- (001)-oriented polar orthorhombic Hf$_{0.5}$Zr$_{0.5}$O$_2$ (space group Pca2_1) between short-circuited (110)-oriented molybdenum electrodes, 8 cation planes thick, ordered alloy, bcc Mo strained to fit the film, abrupt single-domain model, polarization counted from cubic fluorite, polarized from bottom to top, with one O moved from the film's outermost layer into the electrode at the top interface, one per 79 Å², neutral cell: PBEsol with a finer k-mesh on r2SCAN+rVV10 geometries (remark: not checked against measurements; an unfinished lab check has two electrodes in the wrong order) reaction energy for oxygen transfer from the film into the electrode 2.26 eV
- Mo(110) (clean surface), ordered monolayer of the carboxylic acid C12H24O2 (R-COOH → RCOO* + ½ H2, R = undecyl), 4.09 molecules per nm², 2 per cell: r2SCAN+rVV10 on rev-vdW-DF2 geometries (remark: this kind of calculation missed its lab check; such changes were mostly too negative; a carboxylate has bent over, and binds through its carbon too) work function change upon coating -0.79 eV
- one Ni atom on free-standing monolayer 1H-MoS2 with O in place of one S of the upper face: HSE06+rVV10 on r2SCAN+rVV10 geometries (remark: not checked against measurements) activation energy for passing through the sheet from above, starting from the landing site 3.63 eV, permeation barrier through the sheet from the lower side, relative to the adsorption site where the atom lands 4.13 eV
- bixbyite In2O3 (Ia-3), N on O's site next to Si on In's site, charge +1, spin 1/2, on the In site with 6 O at a mean 2.19 Å, about C1 symmetry, nucleus: In with 1 N at 2.08 Å and 5 O at 2.16 to 2.48 Å, 2.08 Å from the atom with the most spin: HSE06 (remark: this charge is never the stable one) quadrupolar coupling constant C$_Q$ of ¹¹⁵In -285 MHz, η$_Q$ 0.35, Voronoi atomic spin population ρ -0.009 electrons, net s-electron spin within the atom's projector augmented-wave sphere -0.010 electrons, p-orbital spin population in the atom's PAW sphere -0.008 electrons, d-orbital spin population in the atom's PAW sphere 0.002 electrons
- the gas-phase dissociative electron attachment e⁻ + PO → P + O⁻: r2SCAN-D4//ωB97X-D3(BJ) (remark: not checked against measurements) thermodynamic threshold energy at 0 K 4.60 eV
- amorphous In-Ga-Zn-O (In:Ga:Zn = 3:1:2), Ga atom (neighbours O at 1.83, 1.84, 1.88 and 1.96 Å; nearest metal Zn at 2.91 Å; 2.88 Å from the defect) at interstitial H (charge +1; as a hydroxyl; nearest metals In at 2.6 Å, In at 2.7 Å, Ga at 2.9 Å, In at 3.0 Å and Ga at 3.1 Å): HSE06 on r2SCAN geometries (remark: such values missed their lab check; a learned potential made the glass; the sign means little, as η is near 1) ⁷¹Ga QCC (C_Q) -25.0 MHz, asymmetry parameter η of the electric field gradient tensor 0.94
- Cu_Ga + H near the interface of amorphous Al$_2$O$_3$ on amorphous InGaZnO$_4$, 1.9 Å into the amorphous InGaZnO4 from interface 1: r2SCAN (remark: one site in one model; not checked against measurements) detachment energy of hydrogen as a free atom, with the charge state staying at 0 4.25 eV, H binding energy with E$_F$ at midgap of a-InGaZnO$_4$ (free-atom reference, positive = bound) 4.25 eV
- Cu(100) with adsorbed AlCl₃ and no other surface species or termination layer, undissociated, 0.99 molecules/nm²: RPA@PBEsol//r2SCAN+rVV10 (remark: not checked against measurements; counts from the monomer, though the vapour can be largely dimers) E$_{ad}$ (negative values indicate attraction to the surface) -1.26 eV
- gaseous TeF2, name: tellurium difluoride: B2GP-PLYP-D3(BJ)//ωB97X-D3(BJ) (remark: not checked against measurements) vertical ionization potential 9.26 eV, adiabatic IP 9.19 eV, EA_vert 0.68 eV, anion vertical electron detachment energy (VEDE) 3.06 eV
- gas-phase reaction Al(N(CH3)2)2F → Al(N(CH3)2)2 + F: r2SCAN+rVV10//PBE0-D3(BJ) (remark: not checked against measurements) reaction enthalpy at 298 K 653.9 kJ/mol
- amorphous In-Ga-Zn-O (In:Ga:Zn = 1:1:4), defect-free: r2SCAN with semicore states (remark: such values missed their lab check; a learned potential made the glass) mean ¹⁷O QCC magnitude (C_Q, average of 4 quenched configurations) 3.05 MHz, mean absolute C_Q(¹⁷O), min. of 4 quenched samples 2.96 MHz, mean ¹⁷O QCC magnitude (C_Q, highest of 4 quenched configurations) 3.10 MHz, scatter (1σ) of the mean size of the quadrupole coupling C_Q of ¹⁷O (over 4 quenched samples) 0.06 MHz, mean size of the quadrupole coupling C_Q of ⁶⁷Zn (mean over 4 quenched samples) 20.5 MHz, mean size of the quadrupole coupling C_Q of ⁶⁷Zn (lowest of 4 quenched samples) 18.8 MHz
- aqueous [Ga(C2H3O2)(OH)(H2O)4]⁺, octahedral, singlet, ligand bound by 1 carboxyl O; ligand, in any protonation state: acetate: B3LYP-D4/C-PCM with no outer waters oxygen–hydrogen bond length for the most positive hydrogen 0.973 Å, zero-point vibrational energy 430.7 kJ/mol, coordination number of gallium 6
- a-SiO$_2$ with an OH site density of 4.1 sites/nm², (cyclopentadienyl)tris(dimethylamido)hafnium adsorbed on a full inhibitor layer of butanoic acid (bound by nPrCOOH + OH* → C4H7O2* + H2O; 3.4 per nm²), less one molecule per cell,, 1.45 nm² cell: HSE06-D3(BJ)//r2SCAN+rVV10 (remark: not checked against measurements; one patch of a glass that a learned potential made; the slab has a lower form) molecular adsorption energy (negative if bound) -1.20 eV
- *SiCl$_3$I → *SiCl$_2$I + *Cl on C54-TiSi$_2$(111) (Si-terminated): rev-vdW-DF2 silicon-chlorine distance in the activated complex (bond being broken) 2.22 Å, ν$_{imag}$ of the transition state (magnitude, slab frozen) 71 cm-1, q$_{ads}$(TS), net Bader charge -0.34 e, E$_{ZPE}$(TS) − E$_{ZPE}$(IS) -0.03 eV
- wurtzite AlN containing 41.7 at.% scandium relative to total cations, (0001) film at -2% biaxial strain, one quasi-random Al28Sc20N48 cell: r2SCAN+rVV10 average Born effective charge of Al perpendicular to the c axis 2.65 e, mean Z*$_{zz}$ of Al (z ∥ c) 2.77 e, average Born effective charge of Sc perpendicular to the c axis 3.03 e, mean Z*$_{zz}$ of Sc (z ∥ c) 3.16 e, average Born effective charge of N perpendicular to the c axis -2.81 e, mean Z*$_{zz}$ of N (z ∥ c) -2.93 e
- gaseous SiCl2(NMe2)2⁻, doublet, anion of: dichlorobis(dimethylamino)silane: ωB97X-D3(BJ) (remark: the ion is at best metastable) zero-point energy 4.580 eV